Simulation summary

compound; case; functional; remark; energy with respect to the monoclinic-phase film [meV per formula unit]
tetragonal (P42/nmc) ZrO2 with Al on 12.5% of the cation sites and compensating vacancies on 3.12% of the O sites; clamped to the polar phase's (001) plane at 0% biaxial strain, in its own lowest orientation, one quasi-random Zr28Al4O62 cell; r2SCAN meta-GGA; "the same calculation in r2SCAN+rVV10 missed its lab check; the tetragonal cell is distorted, and is tetragonal only on average"; 0.8
polar orthorhombic (Pca21) ZrO2 with Ca on 6.25% of the cation sites and compensating vacancies on 3.12% of the O sites; clamped to the polar phase's (001) plane at -2% biaxial strain, in its own lowest orientation, one quasi-random Zr30Ca2O62 cell; HSE06 on r²SCAN+rVV10 geometries; "not checked against measurements; the monoclinic phase is strongly distorted"; 4.9